We ran r²SCAN on Ni₃P in R3, no. 146 and found that its enthalpy of formation is -0.3 eV per atom. Experimentally, Ni3P (I-4) has a formation enthalpy of -50.2 kcal/mol (298 K).
When Ir₄YNa in F4̄3m, no. 216 is calculated with r²SCAN, the enthalpy of formation is -0.4 eV per atom.
We ran r²SCAN on Co₃MnScSi in P3m1, no. 156 and found that its enthalpy of formation is -0.4 eV per atom.
We ran r²SCAN on Tm2PdSi3 in P6/mmm and found that its enthalpy of formation is -0.9 eV per atom.